{"compound": "gas-phase reaction LaCl2I → LaCl2 + I", "method": "PBE0-D3(BJ)", "initial-state La-I bond length for the ligand that is lost [angstrom]": 2.970, "total Wiberg-Mayer bond order to the leaving ligand": 1.05, "relaxed force constant of the dissociating bond [N/m]": 112, "Bader fragment charge of the leaving ligand before dissociation [e]": -0.67, "electronic bond dissociation energy without fragment relaxation [kJ/mol]": 405}